GaAlPAs (Pmm2) / PBEsol / maximum distance from Ga to its first-shell neighbors 2.437 angstrom
InGa3Al4As8 (C2), at 3 GPa / HSE06 / maximum distance from Ga to its first-shell neighbors 2.452 angstrom / ΔV/V$_{0}$ -3.752 %
GaPt$_{2}$Sc$_{3}$ (No. 71) / r2SCAN / maximum distance from Ga to its first-shell neighbors 3.554 angstrom
Co2NiGa3 (P4/mmm) / r2SCAN (remark: doubtful) / maximum distance from Ga to its first-shell neighbors 3.100 angstrom
ordered In$_{0.6}$Al$_{0.3}$Ga$_{0.1}$P (No. 6), -4.5% biaxial strain in the (100) plane / HSE06 / maximum distance from Ga to its first-shell neighbors 2.454 angstrom / (100) out-of-plane strain 2.958 %
AlGaO$_{3}$ (No. 15), +1.6% biaxial strain in the (001) plane / r2SCAN / maximum distance from Ga to its first-shell neighbors 1.898 angstrom / (001) out-of-plane strain -1.229 %
GaSc2N3 (Cmcm), +1.5% biaxial strain in the (100) plane / r2SCAN / maximum distance from Ga to its first-shell neighbors 2.288 angstrom / (100) out-of-plane strain -1.521 %
ordered In$_{0.2}$Ga$_{0.8}$N (No. 8), at 1.5 GPa / r2SCAN / maximum distance from Ga to its first-shell neighbors 1.967 angstrom / ΔV/V$_{0}$ -0.807 %